First-principles data

We ran hybrid DFT (HSE06) on rhombohedral LaCu2Ga in #166 and found that its density of states within about 0.2 eV of the Fermi energy is 0.531 states/eV per atom and its average electron speed at the Fermi level is 5.395 10⁵ m/s.
When Bi2RuTiO6 in C2/m (at 16 GPa) is calculated with WC, the density of states within about 0.2 eV of the Fermi energy is 0.315 states/eV per atom.
We ran TASK on orthorhombic NbV2Si in #40 and found that its density of states within about 0.2 eV of the Fermi energy is 1.124 states/eV per atom.
When rhombohedral Hf2GaN in #160 is calculated with DFT (r2SCAN), the density of states within about 0.2 eV of the Fermi energy is 0.323 states/eV per atom and the average electron speed at the Fermi level is 5.633 10⁵ m/s.
We ran DFT (r2SCAN) on monoclinic As4SSe5 in #12 and found that its density of states within about 0.2 eV of the Fermi energy is 0.118 states/eV per atom.
We ran hybrid DFT (HSE06) on tetragonal YRuPO in #129 (+1% biaxial strain parallel to (001), zero out-of-plane strain) and found that its density of states within about 0.2 eV of the Fermi energy is 0.234 states/eV per atom.
We ran BLYP on trigonal SrLaZn2Si2 in #164 (biaxial ε_∥ = +2.25%, (0001) plane) and found that its density of states within about 0.2 eV of the Fermi energy is 0.405 states/eV per atom, its strain-induced change in total energy is 10.14 meV atom⁻¹ and its average in-plane stress (σ_xx + σ_yy)/2 (tensile > 0) is 2.694 GPa.
When Ni3AgCu2Al2 in R3m (on the lattice of Ni3AgCu2Sn2) is calculated with DFT (r2SCAN), the density of states within about 0.2 eV of the Fermi energy is 0.595 states/eV per atom.
When tetragonal Y2MnPt3Si4 in #115 is calculated with LDA+SOC, the density of states within about 0.2 eV of the Fermi energy is 0.508 states/eV per atom.
We ran DFT (r2SCAN) on hexagonal Nb4ZnC2As in #187 and found that its density of states within about 0.2 eV of the Fermi energy is 0.339 states/eV per atom.
We ran HSEsol on tetragonal Y4Hf3 in #139 (remark: doubtful: it relaxed to a cell whose proportions differ from the given one's by over 8%) and found that its density of states within about 0.2 eV of the Fermi energy is 0.993 states/eV per atom.
When tetragonal MnCo3Pt2Ni2 in #115 is calculated with DFT-PBEsol, the density of states within about 0.2 eV of the Fermi energy is 1.073 states/eV per atom, the spin polarisation in the vicinity of the Fermi level is -23.91 % and the highest spin magnetic moment among all atomic sites is 3.295 Bohr magnetons.